{"compound": "gas-phase ligand-exchange TS for In(C2H5)F2 + Zn(C2H5)2 → In(C2H5)2F + Zn(C2H5)F", "system": "on the S = 0 spin surface", "method": "ωB97X-D3(BJ)", "In···F separation in the bond undergoing cleavage [Å]": 1.98, "In-F Mayer bond order (breaking bond)": 0.69, "Zn···C separation in the bond undergoing cleavage [Å]": 2.01, "Zn-C Mayer bond order (breaking bond)": 0.83, "interatomic distance R(In-C) of the incipient bond [Å]": 3.00, "Mayer bond order of the forming In-C bond": 0.10}